We ran HSE06 on an O vacancy near the interface of amorphous HfO2 on amorphous In3GaZn2O8 (3.9 Å into the amorphous In3GaZn2O8 from interface 2, at a site bonded to 4 In) (remark: one site in one model; a metastable level; this method missed its lab check) and found that its transition level above valence band of amorphous In3GaZn2O8 (+1/0) is 1.24 eV, its transition level below conduction band of amorphous In3GaZn2O8 (+1/0) is 1.03 eV, its transition level above valence band of amorphous HfO2 (+1/0) is 1.36 eV and its transition level below conduction band of amorphous HfO2 (+1/0) is 4.20 eV.

We ran CCSD(T)//ωB97X-D3(BJ) on the gas-phase dissociation SiHFBr → SiHF + Br (remark: not checked against measurements) and found that its bond dissociation energy at 0 K is 2.59 eV.